First-principles data

AlAsGaInSb2 (P1, no. 1) was studied in MS2 (remark: doubtful: it includes the strain energy of another functional's geometry), where its energy of mixing from Ga2AlAsSb2 and In2AlAsSb2 in the Cm structure equals -5.044 meV/atom.